Simulation summary

| formula | space group | theory | bulk modulus [GPa] |
|---|---|---|---|
| Mn4Fe8NiPd | C2 | MACE-MPA-0 (machine-learned potential) | 118 |
| Mg2ScZn | I4/mmm | PET-OMat-S (machine-learned potential) | 49 |
| ScHfAs | P4/nmm | PET-OMAD-S (machine-learned potential) | 100 |
| PdNi2InSb | P3m1 | PBEsol | 141 |
| Cd3Zn2Se4Te | Imm2 | PBEsol | 53 |
| TeAsBr | P3m1 | PBEsol+D3(BJ) | 41 |
| CoAg2Cu2 | I4/mmm | LDA | 172 |
| Na2ThAs2 | P-3m1 | r²SCAN | 47 |